DFT-HSE06 run on tetragonal Ba2MgPd4In3 [P-4m2], neutral missing Pd atom (v_Pd) (site 1 of 3), 30-atom cell, from the pure elements (remark: doubtful: it includes the strain energy of another functional's geometry) finished: formation energy = 1.3 eV
SCAN+rVV10 run on orthorhombic Ni5Si2 [Cccm], neutral missing Ni atom (v_Ni) (12-fold site), 28-atom cell, Si-rich (remark: doubtful: it includes the strain energy of another functional's geometry) finished: formation energy = 0.8 eV
DFT-HSE06 run on orthorhombic SrCO3 [Imm2], neutral missing O atom (v_O) (4-fold site), 30-atom cell, from the pure elements finished: formation energy = 4.8 eV
TM run on tetragonal Pt5AlSi [P4/mmm], neutral antisite Pt on the Al sublattice (Pt_Al), 28-atom cell, from the pure elements (remark: doubtful: it includes the strain energy of another functional's geometry) finished: formation energy = 3.1 eV
DFT-HSE06 run on rhombohedral Co3AuSb12 [R-3], neutral missing Co atom (v_Co), 32-atom cell, from the pure elements (remark: doubtful: it includes the strain energy of another functional's geometry) finished: formation energy = 1.4 eV
DFT-r2SCAN run on Au5In [P2/m], neutral Au vacancy (site 2 of 3), 36-atom cell, Au-rich finished: formation energy = 0.2 eV
DFT-r2SCAN run on Pd9Sn2Bi [P4/mmm], neutral Sn vacancy, 24-atom cell, from the pure elements finished: formation energy = 3.1 eV
DFT-HSE06 run on monoclinic Mg2Zn6S7Se [Cm], neutral missing S atom (v_S) (site 4 of 7), 32-atom cell, from the pure elements (remark: doubtful: it includes the strain energy of another functional's geometry) finished: formation energy = 4.0 eV
DFT-PBEsol run on tetragonal Y2ZrPd9 [P4/mmm], neutral interstitial H (H_i), 24-atom cell, from the pure elements finished: formation energy = -0.5 eV
DFT-r2SCAN run on Rb2Na2ThO4 [C2/m], neutral O vacancy (3-fold site), 27-atom cell, from the pure elements finished: formation energy = 5.8 eV
AM05 run on rhombohedral La3MoO6 [R-3], neutral interstitial H (H_i), 40-atom cell, from the pure elements (remark: not the ground state; doubtful: it includes the strain energy of another functional's geometry) finished: formation energy = -0.1 eV
r2SCAN+rVV10 run on MgSc4C2S [P-6m2], neutral Sc vacancy (6-fold site), 32-atom cell, from the pure elements finished: formation energy = 5.4 eV
MACE-MPA-0+D3(BJ) (machine-learned potential) run on triclinic Rb4CuSi2O7 [P-1], neutral O interstitial (O_i), 28-atom cell, from the pure elements finished: formation energy = 0.6 eV
BEEF-vdW run on trigonal Ba3ZrCr2O9 [P-3m1], neutral interstitial Li (Li_i), 30-atom cell, from the pure elements (remark: doubtful: it includes the strain energy of another functional's geometry) finished: formation energy = -0.2 eV
PET-MAD-S 1.6 (machine-learned potential) run on monoclinic Sn3GeSi10 [Cm], neutral interstitial H (H_i), 42-atom cell, from the pure elements finished: formation energy = 1.1 eV
DFT-PBEsol run on tetragonal Mg2Au9Zn [P4/mmm], neutral missing Mg atom (v_Mg), 24-atom cell, from the pure elements finished: formation energy = 1.9 eV
BLYP run on monoclinic Sc2InAl5N8 [Pm], neutral missing Al atom (v_Al) (site 2 of 5), 32-atom cell, from the pure elements (remark: doubtful: it includes the strain energy of another functional's geometry) finished: formation energy = 8.7 eV
AM05 run on tetragonal Ti3CoPd2 [P4/mmm], neutral antisite Ti on the Pd sublattice (Ti_Pd), 24-atom cell, from the pure elements (remark: doubtful: it includes the strain energy of another functional's geometry) finished: formation energy = 1.4 eV
DFT-HSE06 run on Cs2PtCl2Br2 [Pmm2], neutral Br vacancy, 28-atom cell, from the pure elements finished: formation energy = 2.5 eV
DFT-PBEsol run on RhPtAl2 [Cmmm], neutral Al-on-Pt antisite, 32-atom cell, from the pure elements finished: formation energy = 2.1 eV
PET-OMAD-S (machine-learned potential) run on tetragonal ZrTi5N6 [P4/mmm], neutral missing N atom (v_N) (site 2 of 4), 48-atom cell, from the pure elements finished: formation energy = 2.8 eV
rVV10 run on trigonal Li2PdBr6 [P-31m], neutral antisite Br on the Li sublattice (Br_Li), 27-atom cell, from the pure elements (remark: doubtful) finished: formation energy = 4.4 eV
DFT-PBEsol run on hexagonal LaSF [P63/mmc], neutral missing F atom (v_F), 24-atom cell, from the pure elements finished: formation energy = 5.4 eV
DFT (LDA) run on triclinic HgZnC4N4S4 [P1], neutral missing N atom (v_N), 28-atom cell, from the pure elements (remark: doubtful: it includes the strain energy of another functional's geometry) finished: formation energy = 3.2 eV
DFT (LDA) run on monoclinic Ta2NbMoCo12 [C2], neutral missing Co atom (v_Co) (site 3 of 6), 32-atom cell, from the pure elements (remark: doubtful: it includes the strain energy of another functional's geometry) finished: formation energy = 2.5 eV
DFT-HSE06 run on SiGe [C2], neutral Si vacancy (site 1 of 3), 30-atom cell, Ge-rich (remark: doubtful: it includes the strain energy of another functional's geometry) finished: formation energy = 3.8 eV
r2SCAN+SOC run on Hf2InTe4 [P2/m], neutral Te vacancy (5-fold site), 28-atom cell, from the pure elements (remark: doubtful: it includes the strain energy of another functional's geometry) finished: formation energy = 2.1 eV
DFT (LDA) run on cubic Pd3Bi2S2 [I213], neutral missing Bi atom (v_Bi), 28-atom cell, from the pure elements (remark: doubtful: it includes the strain energy of another functional's geometry) finished: formation energy = 1.8 eV
DFT-r2SCAN run on tetragonal VZn2Ga [P4/mmm], neutral missing vanadium atom (Va_V), 32-atom cell, from the pure elements finished: formation energy = 0.9 eV
DFT-r2SCAN run on rhombohedral TaVMoC2 [R3m], neutral missing Mo atom (Va_Mo), 35-atom cell, from the pure elements finished: formation energy = 2.9 eV
DFT-r2SCAN run on CaMg2LaAg4 [R-3m], neutral La vacancy, 32-atom cell, from the pure elements finished: formation energy = 1.5 eV
MACE-MPA-0 (machine-learned potential) run on tetragonal Pt12AgZn3 [P4/mmm], neutral missing Pt atom (v_Pt) (site 4 of 5), 32-atom cell, from the pure elements finished: formation energy = 1.0 eV